First-principles data

| compound | space group | method | remark | calculated absorption threshold measured from the band-gap energy [eV] | direct optical absorption onset E$_{onset}$ at 10 μm⁻¹ [eV] | α$_{dir}$(589 nm) [per μm] | ideal solar cell efficiency for a 0.5 μm thick absorber with direct absorption only [%] |
|---|---|---|---|---|---|---|---|
| Pm$_{2}$Br$_{5}$ | P2$_{1}$/m | r²SCAN+rVV10 shifted to the HSE06 gap | 4f levels left out | 0.18 | 1.89 | 14 | 23.7 |
| BaV$_{6}$O$_{11}$ | Cmcm | r²SCAN+U shifted to the HSE06 gap | - | 0.07 | 1.60 | 45 | 30.8 |